{"formula": "missing O atom near the interface of amorphous SiO2 with amorphous InGaZnO4, atomistic model 2", "case": "site with 3 Ga and 1 In neighbors in amorphous InGaZnO4, 6.6 Å away from interface 1", "xc": "r2SCAN", "remark": "one site in one model; the glass itself may hold the carrier; a nearby site is lower; a lower state of another sort isn't counted; a lower structure may be missing; the same calculation in HSE06 missed its lab check", "(+2/0) charge transition level above the VBM of amorphous InGaZnO4 [eV]": 1.39}